Task: estimate the TM result for a sheet of VSe5 (remark: doubtful).
Answer: density of electronic states g(E) within roughly 0.4 eV on either side of the Fermi level 0.190 states/eV per atom